compound	space group	method	formation energy per atom [eV atom⁻¹]
Mg7O6(OH)F	P-3m1	r²SCAN+rVV10	-2.94
hexagonal W5B2C3	P-6m2, no. 187	r2SCAN	-0.04
hexagonal Ac2CoSi (actinium cobalt silicide)	P63/mmc, no. 194	r²SCAN+rVV10	-0.33
triclinic CdCO2I2	P-1, no. 2	r²SCAN+rVV10	-1.02
In3AlN4	Pmn21	r2SCAN	-0.47
BiMn7O12	C2/m	HSE06	-1.75
monoclinic Ni5Mo9O32 (nickel molybdenum oxide)	P2, no. 3	r²SCAN+U+rVV10	-1.75
monoclinic SnNb2SeS4	P21/c, no. 14	r²SCAN+rVV10	-1.03